DFT results

* adsorbed CF3CO on Ir(111) with preadsorbed N at 3.9 atoms/nm², 1.03 nm² surface supercell: rev-vdW-DF2 shortest adsorbate-to-substrate O–Ir bond distance 2.17 Å, shortest adsorbate-to-substrate C–Ir bond distance 1.97 Å, O–C bond length in the adsorbate 1.26 Å, C–C bond length in the adsorbate 1.55 Å, longest intra-adsorbate C-F bond length 1.35 Å